Simulation summary

HSE06+D3(BJ) run on orthorhombic CuGeO3 in Pmma, -1.5% uniaxial strain along [010] (remark: not the ground state) finished: maximum spin magnetic moment on a single atom = 0.774 μ_B, elastic strain energy = 2.834 meV per atom, applied uniaxial stress (σ > 0 for tension) = -5.148 GPa
PBEsol run on Ge1 Si2 in Fddd, orthorhombic (remark: without LO-TO splitting) finished: maximum zone-center phonon frequency (no LO-TO splitting) = 256 cm^-1